DFT results

DFT (r2SCAN) predicts that Ir3Se2Te4 (C2/m, monoclinic) has a number of electrons in occupied 4p states per Se atom of 4.4 and a centre of gravity of the occupied Se 4p states with respect to the Fermi energy of -3.98 eV.
r2SCAN+rVV10 gives F6H3OV (P-1, triclinic) a number of electrons in occupied 3d states per V atom of 2.6, a vanadium 3d band centre (filled states only, valence band top at zero) of -3.31 eV, a number of electrons in occupied 2p states per O atom of 4.9, an oxygen 2p band centre (filled states only, valence band top at zero) of -4.24 eV, a number of electrons in occupied 1s states per H atom of 0.4 and a hydrogen 1s band centre (filled states only, valence band top at zero) of -6.58 eV.
DFT (r2SCAN) gives CLa6OSn2 (Fm-3m, cubic) a number of electrons in occupied 5d states per La atom of 2.0, a centre of gravity of the occupied La 5d states with respect to the Fermi energy of -2.03 eV, a number of electrons in occupied 4f states per La atom of 0.2, a centre of gravity of the occupied La 4f states with respect to the Fermi energy of -1.93 eV, a number of electrons in occupied 5s states per Sn atom of 1.4 and a centre of gravity of the occupied Sn 5s states with respect to the Fermi energy of -7.24 eV.
DFT (r2SCAN) gives Ba3Lu4O9 (R32, rhombohedral) a number of electrons in occupied 5p states per Ba atom of 5.9, a barium 5p band centre (filled states only, valence band top at zero) of -11.29 eV, a number of electrons in occupied 5d states per Lu atom of 1.3, a lutetium 5d band centre (filled states only, valence band top at zero) of -2.36 eV, a number of electrons in occupied 4f states per Lu atom of 14 and a lutetium 4f band centre (filled states only, valence band top at zero) of -1.57 eV.